Simulation summary

Compound, Symmetry, Functional, Cell volume per atom [Å³ per atom]
Mo2S3Se, P3m1, PBE+D3(BJ), 17.9